First-principles data

When K3BN2 [P63/mmc] (without spin polarization) is calculated with r2SCAN, the volume is 20.9 Å³ per atom.
We ran r2SCAN on InTi4N5 [R-3m] and found that its volume is 11.0 Å³ per atom.